Relaxed structures from a DFT study of Bi at the Σ7 (111) twist grain boundary in fcc Cu

They can include metastable forms and reference structures, such as a clean host or a free molecule. Learned potentials proposed many of the starting structures, and made any amorphous part.

A slab (BiCu272), relaxed in r2SCAN with the first 42 atoms held:
273
Lattice="10.0342 5.7932 0 -10.0342 5.7932 0 0 0 37.83" pbc="T T F"
Cu -1.196 1.985 16.758
Cu 1.238 2.7 16.771
Cu -3.12 3.577 16.845
Cu 3.57 3.576 16.845
Cu -7.377 4.401 16.824
Cu -0.688 4.401 16.824
Cu 6.002 4.401 16.824
Cu -5.055 5.263 16.818
Cu 1.634 5.263 16.818
Cu 8.324 5.262 16.818
Cu -9.389 6.02 16.764
Cu -2.7 6.02 16.764
Cu 3.989 6.02 16.764
Cu -6.956 6.858 16.823
Cu -0.267 6.858 16.823
Cu 6.422 6.858 16.823
Cu -4.541 7.778 16.758
Cu 2.148 7.778 16.758
Cu -2.107 8.493 16.771
Cu 4.583 8.493 16.771
Cu 0.225 9.37 16.845
Cu -6.488 5.548 18.933
Cu 0.201 5.548 18.933
Cu 6.891 5.547 18.933
Cu -1.233 1.346 19.019
Cu -3.642 2.269 18.954
Cu 3.047 2.269 18.954
Cu 0.613 3.101 19.006
Cu -1.733 3.868 18.957
Cu 4.956 3.868 18.957
Cu -4.057 4.72 18.957
Cu 2.633 4.72 18.957
Cu -8.827 6.426 19.011
Cu -2.138 6.426 19.011
Cu 4.552 6.426 19.011
Cu -4.577 7.139 19.019
Cu 2.112 7.139 19.019
Cu -0.297 8.062 18.954
Cu -2.732 8.894 19.006
Cu 3.957 8.894 19.006
Cu 1.612 9.661 18.957
Cu -0.712 10.513 18.957
Cu 0.213 1.638 6.513
Cu -4.088 2.466 6.514
Cu 2.602 2.466 6.513
Cu -1.699 3.293 6.514
Cu 4.991 3.293 6.514
Cu -5.999 4.121 6.513
Cu 0.691 4.121 6.514
Cu -3.61 4.949 6.513
Cu 3.08 4.948 6.514
Cu -7.91 5.776 6.514
Cu -1.221 5.776 6.514
Cu 5.469 5.776 6.515
Cu -5.521 6.604 6.514
Cu 1.168 6.604 6.514
Cu 7.858 6.604 6.515
Cu -3.132 7.432 6.513
Cu 3.558 7.431 6.512
Cu -0.742 8.259 6.515
Cu 1.646 9.087 6.514
Cu -2.654 9.915 6.515
Cu -0.265 10.742 6.514
Cu -0.743 0.533 8.555
Cu 1.646 1.36 8.555
Cu -2.655 2.188 8.557
Cu -0.266 3.015 8.555
Cu -4.565 3.844 8.556
Cu 2.124 3.843 8.556
Cu -2.177 4.67 8.556
Cu 4.513 4.67 8.557
Cu -6.477 5.498 8.557
Cu 0.212 5.498 8.556
Cu 6.902 5.499 8.557
Cu -4.088 6.326 8.555
Cu 2.602 6.326 8.555
Cu -1.699 7.154 8.556
Cu 4.991 7.154 8.555
Cu -6 7.981 8.556
Cu 0.69 7.981 8.557
Cu -3.61 8.809 8.556
Cu 3.08 8.808 8.554
Cu -1.22 9.637 8.557
Cu 1.169 10.463 8.556
Cu -1.219 1.91 10.611
Cu 1.171 2.738 10.61
Cu -3.13 3.566 10.614
Cu 3.559 3.566 10.614
Cu -7.429 4.392 10.612
Cu -0.74 4.392 10.612
Cu 5.95 4.392 10.613
Cu -5.04 5.222 10.612
Cu 1.649 5.222 10.612
Cu 8.339 5.222 10.613
Cu -9.341 6.047 10.61
Cu -2.652 6.048 10.61
Cu 4.038 6.048 10.611
Cu -6.954 6.876 10.612
Cu -0.264 6.876 10.612
Cu 6.425 6.876 10.613
Cu -4.564 7.704 10.61
Cu 2.126 7.704 10.61
Cu -2.174 8.532 10.611
Cu 4.516 8.532 10.611
Cu 0.215 9.359 10.614
Cu 0.219 1.64 12.668
Cu -4.084 2.469 12.677
Cu 2.605 2.469 12.678
Cu -1.693 3.292 12.677
Cu 4.997 3.292 12.677
Cu -5.989 4.126 12.674
Cu 0.701 4.126 12.673
Cu -3.601 4.951 12.677
Cu 3.089 4.95 12.677
Cu -7.904 5.773 12.674
Cu -1.215 5.773 12.674
Cu 5.475 5.773 12.675
Cu -5.52 6.608 12.674
Cu 1.17 6.608 12.673
Cu 7.86 6.608 12.674
Cu -3.126 7.433 12.668
Cu 3.564 7.433 12.668
Cu -0.739 8.262 12.678
Cu 1.652 9.085 12.677
Cu -2.643 9.919 12.674
Cu -0.256 10.744 12.678
Cu -0.743 0.544 14.724
Cu 1.654 1.351 14.727
Cu -2.659 2.194 14.746
Cu -0.241 3.026 14.725
Cu -4.547 3.858 14.748
Cu 2.142 3.859 14.749
Cu -2.159 4.66 14.747
Cu 4.53 4.66 14.746
Cu -6.468 5.504 14.739
Cu 0.222 5.504 14.738
Cu 6.911 5.504 14.739
Cu -4.088 6.336 14.724
Cu 2.602 6.337 14.724
Cu -1.69 7.144 14.727
Cu 5 7.144 14.727
Cu -6.003 7.987 14.746
Cu 0.686 7.987 14.746
Cu -3.586 8.819 14.724
Cu 3.104 8.819 14.725
Cu -1.202 9.651 14.749
Cu 1.185 10.453 14.746
Cu -3.145 3.609 21.04
Cu 3.544 3.609 21.041
Cu -5.529 4.453 21.03
Cu 1.161 4.452 21.031
Cu -7.917 5.256 21.029
Cu -1.227 5.256 21.03
Cu 5.462 5.255 21.029
Cu -6.029 6.919 21.034
Cu 0.661 6.919 21.034
Cu 7.35 6.919 21.033
Cu 0.198 9.403 21.041
Cu -2.184 10.245 21.032
Cu -0.267 0.294 21.054
Cu 1.63 1.97 21.054
Cu -0.767 2.776 21.052
Cu -3.612 6.088 21.054
Cu 3.077 6.088 21.053
Cu -1.715 7.763 21.053
Cu 4.974 7.764 21.052
Cu -4.112 8.569 21.052
Cu 2.577 8.57 21.052
Cu 0.196 1.672 23.115
Cu -2.196 2.498 23.105
Cu -4.582 3.334 23.105
Cu 2.107 3.333 23.107
Cu -6.968 4.157 23.102
Cu -0.277 4.154 23.103
Cu 6.408 4.155 23.102
Cu -2.667 4.981 23.105
Cu 4.021 4.981 23.107
Cu -5.06 5.815 23.105
Cu 1.629 5.814 23.105
Cu 8.318 5.814 23.102
Cu -7.451 6.638 23.104
Cu -0.76 6.636 23.104
Cu 5.926 6.636 23.102
Cu -3.149 7.466 23.114
Cu 3.541 7.467 23.111
Cu -5.543 8.292 23.107
Cu 1.148 8.294 23.108
Cu -1.24 9.125 23.107
Cu 0.678 10.774 23.108
Cu -1.24 1.391 25.172
Cu -3.63 2.22 25.169
Cu 3.06 2.219 25.175
Cu 0.674 3.045 25.176
Cu -1.716 3.873 25.166
Cu 4.97 3.873 25.175
Cu -4.105 4.705 25.17
Cu 2.583 4.7 25.174
Cu -6.494 5.534 25.173
Cu 0.197 5.525 25.172
Cu 6.883 5.53 25.166
Cu -8.882 6.358 25.176
Cu -2.193 6.356 25.168
Cu 4.494 6.357 25.172
Cu -4.587 7.188 25.176
Cu 2.105 7.187 25.169
Cu -0.285 8.013 25.168
Cu -2.678 8.842 25.176
Cu 4.017 8.842 25.169
Cu 1.631 9.672 25.174
Cu -0.763 10.497 25.166
Cu -0.286 0.283 27.231
Cu 1.627 1.939 27.248
Cu -0.767 2.765 27.233
Cu -3.154 3.595 27.233
Cu 3.533 3.593 27.247
Cu -5.541 4.422 27.232
Cu 1.149 4.415 27.248
Cu -1.242 5.248 27.233
Cu -7.927 5.257 27.248
Cu 5.446 5.252 27.233
Cu -3.632 6.079 27.231
Cu 3.056 6.077 27.231
Cu -6.022 6.908 27.248
Cu 0.669 6.903 27.228
Cu 7.357 6.904 27.233
Cu -1.723 7.732 27.23
Cu 4.967 7.732 27.234
Cu -4.118 8.561 27.25
Cu 2.581 8.562 27.233
Cu 0.192 9.391 27.228
Cu -2.2 10.216 27.233
Cu 0.191 1.66 29.292
Cu -2.201 2.489 29.291
Cu -4.59 3.31 29.291
Cu 2.115 3.298 29.327
Cu -6.976 4.142 29.293
Cu -0.286 4.139 29.294
Cu 6.401 4.141 29.295
Cu -2.679 4.971 29.285
Cu 4.016 4.968 29.291
Cu -5.067 5.795 29.291
Cu 1.626 5.791 29.291
Cu 8.317 5.796 29.285
Cu -7.447 6.642 29.328
Cu -0.766 6.625 29.28
Cu 5.928 6.623 29.291
Cu 3.534 7.447 29.286
Cu -3.159 7.452 29.291
Cu -5.563 8.275 29.328
Cu 1.144 8.276 29.279
Cu -1.24 9.105 29.279
Cu 0.672 10.765 29.29
Cu -1.259 1.377 31.326
Cu -3.631 2.207 31.335
Cu 0.63 3.048 31.342
Cu -1.724 3.864 31.33
Cu 5.001 3.889 31.343
Cu -4.097 4.676 31.326
Cu 2.576 4.731 31.341
Cu -6.489 5.474 31.341
Cu 0.184 5.53 31.324
Cu 6.885 5.52 31.331
Cu -8.922 6.317 31.34
Cu -2.19 6.342 31.326
Cu 4.499 6.361 31.327
Cu -4.546 7.155 31.341
Cu 2.102 7.179 31.326
Cu -0.286 8 31.325
Cu -2.659 8.829 31.324
Cu 4.015 8.822 31.332
Cu 1.618 9.64 31.323
Cu -0.769 10.478 31.326
Bi 3.058 2.204 32.324

A slab (BiCu273), relaxed in r2SCAN with the first 42 atoms held:
274
Lattice="10.0342 5.7932 0 -10.0342 5.7932 0 0 0 37.83" pbc="T T F"
Cu -1.196 1.985 16.758
Cu 1.238 2.7 16.771
Cu -3.12 3.577 16.845
Cu 3.57 3.576 16.845
Cu -7.377 4.401 16.824
Cu -0.688 4.401 16.824
Cu 6.002 4.401 16.824
Cu -5.055 5.263 16.818
Cu 1.634 5.263 16.818
Cu 8.324 5.262 16.818
Cu -9.389 6.02 16.764
Cu -2.7 6.02 16.764
Cu 3.989 6.02 16.764
Cu -6.956 6.858 16.823
Cu -0.267 6.858 16.823
Cu 6.422 6.858 16.823
Cu -4.541 7.778 16.758
Cu 2.148 7.778 16.758
Cu -2.107 8.493 16.771
Cu 4.583 8.493 16.771
Cu 0.225 9.37 16.845
Cu -6.488 5.548 18.933
Cu 0.201 5.548 18.933
Cu 6.891 5.547 18.933
Cu -1.233 1.346 19.019
Cu -3.642 2.269 18.954
Cu 3.047 2.269 18.954
Cu 0.613 3.101 19.006
Cu -1.733 3.868 18.957
Cu 4.956 3.868 18.957
Cu -4.057 4.72 18.957
Cu 2.633 4.72 18.957
Cu -8.827 6.426 19.011
Cu -2.138 6.426 19.011
Cu 4.552 6.426 19.011
Cu -4.577 7.139 19.019
Cu 2.112 7.139 19.019
Cu -0.297 8.062 18.954
Cu -2.732 8.894 19.006
Cu 3.957 8.894 19.006
Cu 1.612 9.661 18.957
Cu -0.712 10.513 18.957
Cu 0.215 1.639 6.51
Cu -4.085 2.467 6.511
Cu 2.604 2.467 6.511
Cu -1.696 3.294 6.511
Cu 4.993 3.294 6.512
Cu -5.996 4.122 6.511
Cu 0.693 4.122 6.511
Cu -3.607 4.949 6.511
Cu 3.083 4.949 6.511
Cu -7.907 5.776 6.511
Cu -1.218 5.777 6.512
Cu 5.472 5.777 6.512
Cu -5.519 6.604 6.511
Cu 1.171 6.604 6.511
Cu 7.86 6.604 6.512
Cu -3.129 7.432 6.511
Cu 3.56 7.432 6.51
Cu -0.74 8.26 6.512
Cu 1.649 9.087 6.511
Cu -2.651 9.915 6.512
Cu -0.262 10.742 6.511
Cu -0.741 0.533 8.553
Cu 1.648 1.361 8.553
Cu -2.653 2.189 8.554
Cu -0.263 3.016 8.553
Cu -4.563 3.844 8.554
Cu 2.127 3.844 8.554
Cu -2.174 4.671 8.555
Cu 4.515 4.671 8.554
Cu -6.475 5.499 8.555
Cu 0.215 5.499 8.555
Cu 6.904 5.499 8.555
Cu -4.086 6.327 8.553
Cu 2.604 6.327 8.553
Cu -1.697 7.155 8.554
Cu 4.993 7.154 8.553
Cu -5.998 7.982 8.554
Cu 0.692 7.982 8.554
Cu -3.608 8.81 8.553
Cu 3.082 8.809 8.553
Cu -1.218 9.637 8.555
Cu 1.171 10.464 8.554
Cu -1.217 1.911 10.609
Cu 1.173 2.739 10.609
Cu -3.128 3.566 10.612
Cu 3.562 3.566 10.613
Cu -7.427 4.392 10.611
Cu -0.738 4.393 10.611
Cu 5.952 4.393 10.612
Cu -5.038 5.223 10.611
Cu 1.652 5.223 10.611
Cu 8.341 5.223 10.611
Cu -9.339 6.048 10.609
Cu -2.649 6.048 10.609
Cu 4.04 6.048 10.609
Cu -6.952 6.877 10.611
Cu -0.262 6.877 10.611
Cu 6.427 6.877 10.611
Cu -4.562 7.704 10.608
Cu 2.128 7.704 10.609
Cu -2.172 8.533 10.61
Cu 4.518 8.533 10.609
Cu 0.217 9.359 10.613
Cu 0.22 1.64 12.666
Cu -4.082 2.47 12.677
Cu 2.607 2.47 12.677
Cu -1.691 3.292 12.676
Cu 4.998 3.292 12.676
Cu -5.987 4.126 12.673
Cu 0.703 4.126 12.673
Cu -3.6 4.951 12.677
Cu 3.09 4.951 12.676
Cu -7.903 5.773 12.673
Cu -1.213 5.774 12.673
Cu 5.476 5.774 12.673
Cu -5.518 6.609 12.673
Cu 1.171 6.608 12.673
Cu 7.861 6.609 12.673
Cu -3.124 7.433 12.667
Cu 3.565 7.433 12.666
Cu -0.738 8.263 12.677
Cu 1.654 9.086 12.676
Cu -2.642 9.92 12.674
Cu -0.254 10.744 12.677
Cu -0.742 0.544 14.724
Cu 1.656 1.351 14.726
Cu -2.658 2.194 14.746
Cu -0.24 3.026 14.724
Cu -4.547 3.859 14.748
Cu 2.143 3.859 14.749
Cu -2.158 4.66 14.746
Cu 4.531 4.66 14.745
Cu -6.467 5.504 14.738
Cu 0.222 5.504 14.738
Cu 6.912 5.505 14.738
Cu -4.087 6.337 14.724
Cu 2.602 6.337 14.723
Cu -1.689 7.145 14.727
Cu 5 7.144 14.727
Cu -6.002 7.988 14.746
Cu 0.687 7.987 14.746
Cu -3.585 8.82 14.724
Cu 3.105 8.819 14.724
Cu -1.202 9.652 14.749
Cu 1.186 10.453 14.746
Cu -3.146 3.611 21.042
Cu 3.545 3.611 21.04
Cu -5.528 4.452 21.031
Cu 1.16 4.452 21.03
Cu -7.917 5.257 21.03
Cu -1.228 5.256 21.03
Cu 5.462 5.257 21.03
Cu -6.028 6.92 21.034
Cu 0.661 6.92 21.034
Cu 7.35 6.92 21.034
Cu 0.2 9.403 21.04
Cu -2.183 10.246 21.034
Cu -0.268 0.296 21.054
Cu 1.63 1.972 21.053
Cu -0.767 2.778 21.054
Cu -3.612 6.09 21.054
Cu 3.077 6.088 21.056
Cu -1.715 7.766 21.053
Cu 4.975 7.765 21.053
Cu -4.111 8.571 21.053
Cu 2.577 8.57 21.053
Cu 0.196 1.677 23.112
Cu -2.197 2.501 23.108
Cu -4.582 3.335 23.11
Cu 2.108 3.337 23.107
Cu -6.969 4.157 23.101
Cu -0.279 4.16 23.106
Cu 6.411 4.158 23.104
Cu -2.667 4.986 23.108
Cu 4.023 4.983 23.11
Cu -5.06 5.815 23.104
Cu 1.628 5.815 23.106
Cu 8.318 5.816 23.107
Cu -7.452 6.639 23.102
Cu -0.762 6.639 23.102
Cu 5.927 6.639 23.104
Cu -3.147 7.469 23.116
Cu 3.541 7.468 23.114
Cu -5.541 8.294 23.105
Cu 1.148 8.292 23.11
Cu -1.234 9.128 23.109
Cu 0.678 10.777 23.107
Cu -1.24 1.398 25.174
Cu -3.629 2.223 25.175
Cu 3.061 2.223 25.169
Cu 0.672 3.053 25.172
Cu -1.718 3.88 25.172
Cu 4.976 3.876 25.172
Cu -4.104 4.707 25.174
Cu 2.584 4.708 25.175
Cu -6.495 5.533 25.167
Cu 0.192 5.537 25.176
Cu 6.884 5.534 25.174
Cu -8.885 6.361 25.171
Cu -2.19 6.362 25.179
Cu 4.496 6.361 25.178
Cu -4.582 7.189 25.172
Cu 2.104 7.185 25.175
Cu -0.286 8.012 25.177
Cu -2.668 8.846 25.175
Cu 4.016 8.843 25.173
Cu 1.628 9.669 25.169
Cu -0.761 10.499 25.174
Cu -0.289 0.289 27.232
Cu 1.622 1.946 27.23
Cu -0.767 2.775 27.237
Cu -3.155 3.6 27.244
Cu 3.536 3.6 27.23
Cu -5.543 4.426 27.23
Cu 1.144 4.43 27.237
Cu -7.933 5.251 27.229
Cu 5.446 5.252 27.241
Cu -3.628 6.083 27.238
Cu 3.057 6.081 27.246
Cu -6.019 6.91 27.229
Cu 7.359 6.91 27.241
Cu 4.967 7.738 27.242
Cu -4.105 8.565 27.237
Cu 2.578 8.561 27.237
Cu 0.189 9.388 27.236
Cu -2.197 10.221 27.245
Cu -1.241 5.252 27.25
Cu 0.669 6.912 27.25
Cu -1.724 7.736 27.251
Cu 0.193 1.662 29.29
Cu -2.198 2.493 29.3
Cu -4.592 3.322 29.3
Cu 2.105 3.316 29.29
Cu -6.976 4.146 29.289
Cu -0.275 4.135 29.316
Cu 6.406 4.143 29.3
Cu -2.674 4.975 29.301
Cu 4.013 4.966 29.3
Cu -5.066 5.8 29.289
Cu 1.622 5.8 29.302
Cu 8.32 5.803 29.3
Cu -7.453 6.628 29.285
Cu -0.764 6.627 29.302
Cu 5.925 6.628 29.299
Cu -3.167 7.452 29.317
Cu 3.534 7.454 29.301
Cu -5.543 8.283 29.289
Cu 1.151 8.297 29.316
Cu -1.24 9.109 29.301
Cu 0.669 10.767 29.288
Cu -1.258 1.388 31.34
Cu -3.627 2.209 31.342
Cu 3.082 2.272 31.338
Cu -1.711 3.866 31.345
Cu 4.983 3.881 31.34
Cu -4.088 4.684 31.339
Cu 2.583 4.716 31.34
Cu -6.453 5.473 31.337
Cu 0.193 5.523 31.347
Cu 6.88 5.523 31.343
Cu -8.948 6.337 31.336
Cu -2.195 6.35 31.347
Cu 4.496 6.353 31.343
Cu 2.102 7.184 31.346
Cu -0.285 8.005 31.346
Cu -2.678 8.827 31.346
Cu 4.022 8.816 31.34
Cu -0.781 10.477 31.339
Cu 0.681 3.033 31.38
Cu -4.595 7.173 31.379
Cu 1.628 9.671 31.378
Bi -7.455 6.62 33.452

A slab (BiCu273), relaxed in r2SCAN with the first 42 atoms held:
274
Lattice="10.0342 5.7932 0 -10.0342 5.7932 0 0 0 37.83" pbc="T T F"
Cu -1.196 1.985 16.758
Cu 1.238 2.7 16.771
Cu -3.12 3.577 16.845
Cu 3.57 3.576 16.845
Cu -7.377 4.401 16.824
Cu -0.688 4.401 16.824
Cu 6.002 4.401 16.824
Cu -5.055 5.263 16.818
Cu 1.634 5.263 16.818
Cu 8.324 5.262 16.818
Cu -9.389 6.02 16.764
Cu -2.7 6.02 16.764
Cu 3.989 6.02 16.764
Cu -6.956 6.858 16.823
Cu -0.267 6.858 16.823
Cu 6.422 6.858 16.823
Cu -4.541 7.778 16.758
Cu 2.148 7.778 16.758
Cu -2.107 8.493 16.771
Cu 4.583 8.493 16.771
Cu 0.225 9.37 16.845
Cu -6.488 5.548 18.933
Cu 0.201 5.548 18.933
Cu 6.891 5.547 18.933
Cu -1.233 1.346 19.019
Cu -3.642 2.269 18.954
Cu 3.047 2.269 18.954
Cu 0.613 3.101 19.006
Cu -1.733 3.868 18.957
Cu 4.956 3.868 18.957
Cu -4.057 4.72 18.957
Cu 2.633 4.72 18.957
Cu -8.827 6.426 19.011
Cu -2.138 6.426 19.011
Cu 4.552 6.426 19.011
Cu -4.577 7.139 19.019
Cu 2.112 7.139 19.019
Cu -0.297 8.062 18.954
Cu -2.732 8.894 19.006
Cu 3.957 8.894 19.006
Cu 1.612 9.661 18.957
Cu -0.712 10.513 18.957
Cu 0.215 1.639 6.51
Cu -4.086 2.467 6.51
Cu 2.604 2.466 6.511
Cu -1.697 3.294 6.511
Cu 4.993 3.294 6.511
Cu -5.997 4.122 6.511
Cu 0.693 4.122 6.512
Cu -3.608 4.949 6.51
Cu 3.082 4.949 6.511
Cu -7.908 5.777 6.511
Cu -1.219 5.777 6.512
Cu 5.471 5.777 6.511
Cu -5.519 6.604 6.511
Cu 1.17 6.604 6.512
Cu 7.86 6.604 6.511
Cu -3.13 7.432 6.51
Cu 3.56 7.432 6.511
Cu -0.741 8.26 6.512
Cu 1.648 9.087 6.512
Cu -2.652 9.915 6.511
Cu -0.263 10.743 6.511
Cu -0.741 0.533 8.553
Cu 1.648 1.361 8.553
Cu -2.653 2.188 8.554
Cu -0.264 3.016 8.553
Cu -4.563 3.844 8.554
Cu 2.126 3.844 8.554
Cu -2.175 4.671 8.554
Cu 4.515 4.671 8.554
Cu -6.475 5.499 8.555
Cu 0.214 5.499 8.555
Cu 6.904 5.499 8.555
Cu -4.086 6.326 8.553
Cu 2.604 6.327 8.553
Cu -1.697 7.154 8.553
Cu 4.993 7.154 8.553
Cu -5.998 7.982 8.554
Cu 0.692 7.982 8.555
Cu -3.608 8.809 8.552
Cu 3.081 8.809 8.553
Cu -1.218 9.638 8.554
Cu 1.17 10.464 8.555
Cu -1.217 1.911 10.609
Cu 1.173 2.739 10.609
Cu -3.128 3.566 10.612
Cu 3.562 3.566 10.613
Cu -7.428 4.392 10.611
Cu -0.738 4.393 10.611
Cu 5.952 4.392 10.611
Cu -5.038 5.222 10.61
Cu 1.651 5.223 10.611
Cu 8.341 5.223 10.611
Cu -9.339 6.048 10.608
Cu -2.65 6.048 10.609
Cu 4.04 6.048 10.609
Cu -6.952 6.877 10.611
Cu -0.262 6.877 10.611
Cu 6.427 6.877 10.611
Cu -4.562 7.704 10.608
Cu 2.127 7.704 10.609
Cu -2.172 8.533 10.609
Cu 4.517 8.532 10.609
Cu 0.217 9.359 10.613
Cu 0.22 1.64 12.666
Cu -4.083 2.47 12.677
Cu 2.607 2.47 12.677
Cu -1.692 3.292 12.676
Cu 4.998 3.292 12.676
Cu -5.987 4.126 12.673
Cu 0.702 4.126 12.673
Cu -3.6 4.951 12.676
Cu 3.09 4.951 12.677
Cu -7.903 5.774 12.673
Cu -1.214 5.774 12.673
Cu 5.476 5.773 12.673
Cu -5.518 6.608 12.672
Cu 1.171 6.608 12.673
Cu 7.861 6.608 12.672
Cu -3.124 7.433 12.666
Cu 3.565 7.433 12.667
Cu -0.738 8.263 12.677
Cu 1.654 9.086 12.676
Cu -2.642 9.919 12.673
Cu -0.255 10.744 12.676
Cu -0.742 0.544 14.724
Cu 1.656 1.351 14.727
Cu -2.658 2.194 14.746
Cu -0.24 3.026 14.724
Cu -4.547 3.859 14.749
Cu 2.143 3.859 14.748
Cu -2.159 4.66 14.746
Cu 4.531 4.66 14.746
Cu -6.467 5.504 14.738
Cu 0.222 5.504 14.738
Cu 6.912 5.504 14.738
Cu -4.087 6.337 14.723
Cu 2.602 6.337 14.724
Cu -1.689 7.144 14.727
Cu 5 7.144 14.726
Cu -6.002 7.988 14.746
Cu 0.687 7.987 14.745
Cu -3.585 8.82 14.724
Cu 3.105 8.819 14.724
Cu -1.201 9.652 14.748
Cu 1.186 10.454 14.746
Cu -3.145 3.61 21.041
Cu 3.544 3.61 21.039
Cu -5.529 4.452 21.032
Cu 1.161 4.453 21.032
Cu -7.916 5.257 21.031
Cu -1.226 5.257 21.031
Cu 5.462 5.257 21.031
Cu -6.03 6.92 21.035
Cu 0.661 6.921 21.032
Cu 7.35 6.92 21.035
Cu 0.199 9.404 21.042
Cu -2.183 10.246 21.031
Cu -0.267 0.296 21.054
Cu 1.63 1.972 21.054
Cu -0.767 2.778 21.053
Cu -3.611 6.089 21.052
Cu 3.078 6.089 21.054
Cu -1.714 7.766 21.054
Cu 4.975 7.765 21.051
Cu -4.112 8.572 21.053
Cu 2.577 8.571 21.054
Cu 0.195 1.675 23.116
Cu -2.195 2.499 23.11
Cu -4.581 3.334 23.107
Cu 2.108 3.336 23.108
Cu -6.969 4.158 23.105
Cu -0.278 4.158 23.105
Cu 6.411 4.159 23.105
Cu -2.666 4.984 23.105
Cu 4.022 4.983 23.107
Cu -5.06 5.816 23.103
Cu 1.629 5.818 23.104
Cu 8.319 5.816 23.107
Cu -7.453 6.64 23.107
Cu -0.761 6.641 23.104
Cu 5.928 6.64 23.104
Cu -3.149 7.47 23.111
Cu 3.543 7.469 23.113
Cu -5.543 8.295 23.107
Cu 1.148 8.294 23.108
Cu -1.237 9.131 23.11
Cu 0.678 10.778 23.109
Cu -1.238 1.395 25.18
Cu -3.628 2.221 25.173
Cu 3.058 2.224 25.173
Cu 0.674 3.051 25.178
Cu -1.714 3.877 25.171
Cu 4.973 3.878 25.172
Cu -4.105 4.705 25.168
Cu 2.58 4.71 25.172
Cu -6.496 5.534 25.17
Cu 0.196 5.535 25.17
Cu 6.884 5.535 25.175
Cu -8.885 6.361 25.18
Cu -2.192 6.362 25.17
Cu 4.495 6.356 25.174
Cu -4.586 7.19 25.17
Cu 2.109 7.192 25.174
Cu -0.283 8.019 25.173
Cu -2.672 8.846 25.174
Cu 4.018 8.844 25.173
Cu 1.628 9.671 25.176
Cu -0.76 10.502 25.178
Cu -0.287 0.289 27.247
Cu 1.625 1.942 27.248
Cu -0.765 2.773 27.246
Cu -3.152 3.596 27.232
Cu 3.53 3.602 27.232
Cu -5.543 4.426 27.233
Cu 1.142 4.428 27.245
Cu 5.449 5.25 27.245
Cu -7.931 5.254 27.244
Cu -1.24 5.255 27.232
Cu -3.632 6.083 27.222
Cu 3.058 6.083 27.24
Cu -6.025 6.91 27.233
Cu 0.674 6.913 27.232
Cu 7.359 6.912 27.248
Cu -1.719 7.741 27.234
Cu 4.97 7.731 27.232
Cu -4.111 8.567 27.234
Cu 2.584 8.569 27.246
Cu 0.189 9.393 27.247
Cu -2.199 10.22 27.244
Cu 0.191 1.664 29.304
Cu -2.2 2.501 29.314
Cu -4.586 3.312 29.283
Cu 2.097 3.321 29.298
Cu 6.407 4.13 29.313
Cu -6.962 4.156 29.312
Cu -0.3 4.152 29.312
Cu -2.68 4.979 29.285
Cu 4.012 4.97 29.296
Cu -5.057 5.803 29.287
Cu 1.625 5.805 29.296
Cu 8.315 5.8 29.304
Cu -7.443 6.626 29.314
Cu -0.758 6.632 29.283
Cu 5.927 6.621 29.299
Cu -3.155 7.449 29.288
Cu 3.541 7.454 29.296
Cu -5.547 8.286 29.285
Cu 1.154 8.288 29.298
Cu -1.249 9.104 29.314
Cu 0.671 10.767 29.303
Cu -1.24 1.386 31.345
Cu -3.631 2.184 31.342
Cu 3.038 2.229 31.342
Cu 0.661 3.043 31.344
Cu 4.96 3.885 31.342
Cu -4.13 4.625 31.328
Cu 2.579 4.7 31.341
Cu 0.216 5.525 31.343
Cu 6.887 5.512 31.346
Cu 4.493 6.344 31.341
Cu -8.884 6.351 31.345
Cu -2.121 6.365 31.328
Cu -4.632 7.232 31.332
Cu 2.111 7.18 31.342
Cu -0.257 8.018 31.342
Cu 4.007 8.814 31.341
Cu 1.635 9.67 31.344
Cu -0.762 10.489 31.345
Cu -1.73 3.879 31.384
Cu -6.481 5.529 31.384
Cu -2.676 8.817 31.385
Bi -3.62 6.067 33.436
